Calculated properties

With r2SCAN+rVV10, we obtain for the reaction Hf-O + HBr → Hf-Br + H-O of one molecule with one Hf-O bond in vitreous HfO₂ (at one 2.21 Å bond picked as typical, with the attacked Hf bonded to 6 O, and the leaving O to 4 Hf at angles of 92°, 97° and 121° to the bond, in the product) (remark: a learned potential made the glass; other bonds change too; the molecule falls apart with no barrier) a Bader atomic charge Q of the attacked hafnium centre of 2.60 e, a Bader charge q(O) of the leaving atom of -1.31 e, a q_Bader(Br of the molecule) of -0.61 e and a Bader charge q(H) of the transferred atom of 0.63 e.
Calculations on a Ga atom (bonded to 5 O; 2.95 Å from the defect) at interstitial H (charge -1; as a hydroxyl; nearest metals Ga at 2.4 Å, In at 2.5 Å, Ga at 2.8 Å, Ga at 2.9 Å and In at 3.0 Å) in amorphous In-Ga-Zn oxide (In:Ga:Zn = 1:2:1) with r²SCAN (remark: such values missed their lab check; a learned potential made the glass; it may ionize in a larger cell; metals trap two of the electrons, and in HSE06 such forms are almost never as stable as charge +1; includes a lasting rearrangement of the glass) yield a C_Q (e²qQ/h) of ⁷¹Ga of -15.6 MHz and a η (EFG) of 0.64.
With BEEF-vdW on rescaled rev-vdW-DF2 geometries, we obtain for N in place of one Rh atom 4.5 Å below the stepped Rh(211) surface (N relaxes off the site) (remark: the same calculation in rev-vdW-DF2 missed its lab check on pure metals) an E_subst for N replacing Rh, with μ(N) = E(NH₃, gas) − (3/2)E(H₂, gas) and μ(Rh) = E(solid Rh) per atom of 3.57 eV.
Calculations on interstitial Ta in In3AlAs4 (P-43m) (an ordered alloy) with r2SCAN+rVV10 yield a d_min(Ta–As), q = +5 of 2.49 Å, a d_min(Ta–As), q = +4 of 2.53 Å, a d_min(Ta–As), q = +3 of 2.55 Å and a d_min(Ta–Al), q = +1 of 2.79 Å.
Calculations on Si(OEt)4 adsorbed on Si(100)-(2×1), with one OH and one H on each dimer, and every OH on the same side of the row (coverage 0.85 per nm², intact) with HSE06-D3//r2SCAN+rVV10 (remark: not checked against measurements) yield an adsorption energy E_ads (negative = exothermic) of -1.01 eV.
With ωB97X-D3(BJ), we obtain for gaseous SiPh⁻ (triplet, anion of: phenylsilicon) a Si partial atomic charge (Hirshfeld) of -0.49 e, a Hirshfeld charge on the phenyl ligand of -0.51 e, a Hirshfeld spin population on the Si atom of 1.61 and a Hirshfeld spin population on the phenyl ligand of 0.39.
With r2SCAN-D4//PBE0-D3(BJ), we obtain for the gas-phase reaction WO2F2 + H2 → WO2HF + HF (remark: not checked against measurements) a single-step enthalpy barrier at 298 K from separated reactants of 133.2 kJ/mol.
With PBE0-D3(BJ), we obtain for gaseous [In(iBu)3]2 a minimum In-C distance from the central atom to a ligand of 2.182 Å, a longest In–C coordination distance at the In center of 2.228 Å, a q_IAO of the central In of 0.78 e, a q_Bader(In), central atom of 1.19 e and a d(M···M), M = central atom of 3.318 Å.
Calculations on the reaction [C6H5O]* + MoO2Cl2 → Cl* + [C6H5O]MoO2Cl* at a full inhibitor layer of phenol (bound by phenol → C6H5O* + ½ H2; 2.6 per nm²) on bare Mo(110) (1.54 nm² cell, gas at 10 Pa) with transition-state theory on rev-vdW-DF2//r2SCAN+rVV10 (remark: not checked against measurements; from a constrained structure, not a true saddle; the top may be a constrained point on the way into the layer; with estimated vibrations) yield a log10(k/s⁻¹) from the adsorbed state at 400 °C of 5.0.
Calculations on hexagonal AgScGe (P6̄2m, no. 189) (r2SCAN structure) with LAK yield a ρ₀λ product along a (constant mean free path approximation) of 147 ×10⁻¹⁶ Ω m², a product of bulk resistivity and electron mean free path for current along c, with constant mean free path of 49.0 ×10⁻¹⁶ Ω m² and a ρλ (constant λ, from direction-averaged σ) of 88.3 ×10⁻¹⁶ Ω m².
With r²SCAN, we obtain for an O atom (bonded to 1 In, 1 Ga and 2 Zn at 1.86 to 2.19 Å) in amorphous-phase InGaZnO₄ (defect-free, quenched sample 2) (remark: such values missed their lab check; a learned potential made the glass) a ¹⁷O QCC (C_Q) of 4.81 MHz and a η (EFG) of 0.67.
With transition-state theory on rev-vdW-DF2//r2SCAN+rVV10, we obtain for the reaction H* + H* → H2(g) (recombinative desorption) at neighbouring atoms of two dimers in one row (Si-H and Ge-H) on otherwise uncovered Si₀.₅Ge₀.₅(001)-2×1, commensurate with the silicon lattice at −2.0% strain (2.36 nm² cell) (remark: r2SCAN+rVV10 missed its lab check on barriers; a higher saddle may lie on the way; one random arrangement of the alloy) a lg(k/s⁻¹) at 400 °C of 1.1, a lg(k/s⁻¹) at 600 °C of 4.1, a lg(k/s⁻¹) at 800 °C of 6.0 and a lg(k/s⁻¹) at 1000 °C of 7.3.
With r2SCAN+rVV10, we obtain for the reaction [C2H5O]* + MoCl5 → Cl* + [C2H5O]MoCl4 at a full inhibitor layer of ethanol (bound by EtOH + OH* → C2H5O* + H2O; 3.4 per nm²) on a-SiO₂ slab with 4.1 surface OH per nm² (1.45 nm² cell) (remark: one patch of a glass that a learned potential made; the slab has a lower form) a Bader partial charge on the reacting Si atom in the transition-state structure of 3.27 e, a Bader partial charge on the reacting O atom in the transition-state structure of -1.05 e, a Bader partial charge on the reacting Mo atom in the transition-state structure of 2.21 e and a Bader partial charge on the reacting Cl atom in the transition-state structure of -0.66 e.
With HSE06 on r2SCAN geometries, we obtain for an In atom (bonded to 6 O; 3.71 Å from the defect) at an O vacancy holding two H (charge +2; as one H on metal and a hydroxyl; the missing O was bonded to 3 In and 1 Zn; nearest metals In at 2.1 Å, In at 2.1 Å, In at 2.6 Å, Zn at 2.7 Å and In at 3.6 Å) in a-InGaZnO (In:Ga:Zn = 5:1:3) (remark: such values missed their lab check, which had only other elements; a learned potential made the glass; includes a lasting rearrangement of the glass) a C_Q (e²qQ/h) of ¹¹⁵In of 108 MHz.
With HSE06, we obtain for As on Si's site in beta-Si3N4 (P63/m) (net spin 1 μB at charge 0 and 0 μB at charge -1, in a metastable form at charge -1) (remark: one charge is never the lowest (negative U); such energies were too low in their lab check) a classical (Franck-Condon) emission energy for radiative electron capture at charge 0 of 1.06 eV, a vertical optical ionization energy, electron to the conduction band, initial charge state -1 of 3.79 eV, a vertical emission energy for radiative hole capture at charge state -1 of 1.98 eV and a vertical hole photoionization energy of the defect in charge state 0 of 4.70 eV.
Calculations on dissociative ionization of gaseous SrH by electron impact to give Sr + H⁺ + 2 e⁻ with B2GP-PLYP-D3(BJ)//ωB97X-D3(BJ) (remark: not checked against measurements) yield a 0 K thermochemical threshold energy of 15.16 eV.
With ωB97M-V//ωB97X-D3(BJ), we obtain for the gas-phase dissociation Ga(NEt2)3⁺ → Ga(NEt2)2 + NEt2⁺ (rearranged) (remark: not checked against measurements) a 0 K dissociation energy of 1.37 eV.
Calculations on the reaction TiCp(NH)Cl2* → TiCpCl2* + NH* on N/Ti-terminated TiN(100) with r2SCAN+rVV10//rev-vdW-DF2 (remark: this method puts whole depositions too far uphill) yield an energy of reaction with all species adsorbed separately of 0.60 eV.
With r2SCAN+rVV10//rev-vdW-DF2, we obtain for the reaction IrO(acac)* → IrO* + acac* on Ir(211) (acac: acetylacetonate) (remark: the same calculation in rev-vdW-DF2 missed its lab check; the barrier may be too low, as DFT didn't follow the whole path) an activation energy from the adsorbed reactant of 0.57 eV.
Calculations on interstitial B in 3C-SiC (F4̄3m, no. 216) (in the growth that favours it most, with chemical potentials relative to the elements of -0.03 eV for B) with r2SCAN with HSE06 band edges + a hydrogenic model with r2SCAN's band mass (remark: a lower state may be missing; not checked against measurements) yield an E_f(q = 0, E_F = E_VBM) of 6.38 eV.
Calculations on orthorhombic CuS₂ (Pnnm, no. 58) with r2SCAN with spin–orbit coupling (remark: not checked against measurements) yield a specific Sharvin conductance, (111) plane of 0.616 ×10¹⁵ S/m² and a ballistic conductance per area, mean over all planes of 0.613 ×10¹⁵ S/m².
Calculations on the gas-phase ion-pair formation e⁻ + TaF3(OH) → TaF2(OH)⁺ + F⁻ + e⁻ with PBE0-D3(BJ)//ωB97X-D3(BJ) (remark: not checked against measurements) yield a 0 K thermochemical threshold energy of 9.92 eV.
With CCSD(T)//ωB97X-D3(BJ), we obtain for Br atom loss from gaseous AsOBr₃ to form AsOBr₂ (remark: not checked against measurements) a bond dissociation energy at 0 K of 2.26 eV.
Calculations on electron-impact cracking of AsF₂Cl gas to AsF₂⁺ + Cl + 2e⁻ with B2GP-PLYP-D3(BJ)//ωB97X-D3(BJ) (remark: not checked against measurements) yield a 0 K thermochemical threshold energy of 12.46 eV.